Simulation summary

- CrVB2 (Amm2), at 10 GPa: GAM DOS within ~0.2 eV of EF 0.515 states/eV per atom, mean magnitude of the group velocity on the Fermi surface 3.674 10⁵ m/s
- Ge4SnTe5 (Immm): hybrid DFT (HSE06) volume per atom 28 Å^3/atom
- GaZnCoIr (F-43m): MACE-MPA-0 (machine-learned potential) formation energy -0.3 eV atom⁻¹
- In4Ga3P3As4 (R3m), +3% uniaxial strain along [0001]: DFT (r2SCAN) lowest zone-center optical phonon frequency (negative if imaginary) 30.73 cm^-1